First-principles data

- orthorhombic As4S3 in Pnma: CCSD(T) on pairs of molecules (with Hartree-Fock, MP2 and D4 for the rest) E_latt from CCSD(T) 112.7 kJ mol⁻¹